formula	symmetry	method	heat capacity at 50 K and constant volume [J/(mol K)]
orthorhombic Mn3VO8	Cmc21, #36	r²SCAN+U	12